Computed values

We ran phonons at Γ and the response to a field (r²SCAN) on InSbO4 (I41md) (temperature: 300, bands: hse06, carriers: holes, doping: 19) and found that its static permittivity, as AMSET was given it is 12.5 and its polar phonon's effective energy is 63 meV.
When GeAs2-type silicon diphosphide (temperature: 300, bands: hse06, carriers: holes, doping: 19) is calculated with phonons at Γ and the response to a field (r²SCAN), the static permittivity, as AMSET was given it is 8.2 and the polar phonon's effective energy is 52 meV.
When PdPtSeBr2 (Cm) (temperature: 300, bands: hse06, carriers: electrons, doping: 19) is calculated with phonons at Γ and the response to a field (r²SCAN+rVV10), the static permittivity, as AMSET was given it is 10.6 and the polar phonon's effective energy is 10 meV.
When defect chalcopyrite zinc gallium telluride (temperature: 300, bands: hse06, carriers: electrons, doping: 19) is calculated with phonons at Γ and the response to a field (r²SCAN+rVV10), the static permittivity, as AMSET was given it is 11.6 and the polar phonon's effective energy is 24 meV.
We ran phonons at Γ and the response to a field (r²SCAN) on rhombohedral magnesium mercury oxide (MgHgO2) (R-3m) (temperature: 300, bands: hse06, carriers: holes, doping: 19) and found that its static permittivity, as AMSET was given it is 8.2 and its polar phonon's effective energy is 64 meV.
When monoclinic gallium aluminum oxide (Ga2Al4O9) (C2/c) (temperature: 300, bands: hse06, carriers: holes, doping: 19) is calculated with phonons at Γ and the response to a field (r²SCAN), the static permittivity, as AMSET was given it is 11.4 and the polar phonon's effective energy is 89 meV.
We ran phonons at Γ and the response to a field (r²SCAN) on trigonal lithium cobalt sulfide (LiCoS2) (P-3m1) (temperature: 300, bands: hse06, carriers: holes, doping: 19) and found that its static permittivity, as AMSET was given it is 15.5 and its polar phonon's effective energy is 45 meV.
When MgZnO2 (I41/amd) (temperature: 300, bands: hse06, carriers: holes, doping: 19) is calculated with phonons at Γ and the response to a field (r²SCAN), the static permittivity, as AMSET was given it is 15.4 and the polar phonon's effective energy is 72 meV.
We ran phonons at Γ and the response to a field (r²SCAN) on hexagonal HTeY (P-6m2) (temperature: 300, bands: hse06, carriers: holes, doping: 19) and found that its static permittivity, as AMSET was given it is 15.6 and its polar phonon's effective energy is 40 meV.
We ran phonons at Γ and the response to a field (r²SCAN+rVV10) on hexagonal silver chloride (P63/mmc) (temperature: 300, carriers: holes, doping: 19) and found that its static permittivity, as AMSET was given it is 10.5 and its polar phonon's effective energy is 22 meV.
When spinel hafnium(IV) nitride (temperature: 300, bands: hse06, carriers: electrons, doping: 19) is calculated with phonons at Γ and the response to a field (r²SCAN), the static permittivity, as AMSET was given it is 51.6 and the polar phonon's effective energy is 66 meV.
When orthorhombic rubidium potassium platinum telluride (RbKPtTe2) (Imm2) (temperature: 300, bands: hse06, carriers: holes, doping: 19) is calculated with phonons at Γ and the response to a field (r²SCAN+rVV10), the static permittivity, as AMSET was given it is 9.5 and the polar phonon's effective energy is 14 meV.